Computed values

Calculations on Sc on Si's site next to interstitial C in 4H-SiC [P63mc] (4H polytype, charge 0, spin 1/2, on the quasi-cubic site of Si, about Cs symmetry, nucleus: C with 1 C at 1.29 Å, 1 Si at 1.75 Å and 1 Sc at 2.18 Å, part of the defect, 1.29 Å from the atom with the most spin) with HSE yield a ¹³C Fermi contact term a of 23.9 MHz, a dipolar ¹³C hyperfine coupling constant T (A∥ = a_iso + 2T) of 22.8 MHz, a ∫(ρ↑ − ρ↓) dV over the atom's Voronoi cell of 0.227 electrons, a Ns↑ − Ns↓ in the atom's PAW sphere of 0.007 electrons and a PAW-sphere p spin population of the atom of 0.107 electrons. Calculations on palladium diffusion by exchange with a vacancy in NZr [Fm-3m, cubic] (substituting for N, as a complex with a vacant N site) with optB86b-vdW on r2SCAN geometries (remark: not checked against measurements; activation energies built on it missed their lab check) yield an activation energy for migration in three dimensions of 3.41 eV and a maximum saddle-point energy of the dopant-moving jumps, with the lowest dopant–vacancy pair as zero of 2.55 eV. Calculations on the (Si_Hf + Ta_Hf) complex in o-HfO2 [Pca2_1, orthorhombic] (charge -2, spin 1/2, about C1 symmetry, nucleus: O with 2 Hf at 2.01 to 2.21 Å and 1 Ta at 2.09 Å, 2.09 Å from the atom with the most spin) with PBEsol on HSE06 geometries (remark: the electron may be partly the host's own) yield an isotropic hyperfine interaction with the oxygen-17 nucleus of 3.29 MHz, an anisotropic ¹⁷O hyperfine coupling constant b (A∥ = a + 2b) of -2.35 MHz and a ∫(ρ↑ − ρ↓) dV over the atom's Voronoi cell of 0.030 electrons. With ωB97M-V//ωB97X-D3(BJ), we obtain for the post-reactive complex for WBr5 + Al(CH3)2Cl → WBr4Cl + Al(CH3)2Br (ligand exchange, gas phase) (doublet state) (remark: not checked against measurements; strong spin-orbit coupling is left out) an enthalpy at 298 K with respect to the infinitely separated reactants of -96.5 kJ/mol.